DFT results

With r²SCAN on r²SCAN+rVV10 geometries, we obtain for a surface Cu atom (bonded to H and 9 Cu; level with the adsorbate-free surface's top heavy atom; one of 2 alike) beside the adsorbed product of the step OH* → O* + H* (earlier: OH is adsorbed alone) on clean Cu(111) surface (surface concentration Γ = 1.14 nm⁻²) (remark: the product may have lower forms) a Bader charge of Cu (ground state) of 0.07 e and a Bader charge of Cu (with the core hole, counting its charge) of 0.56 e.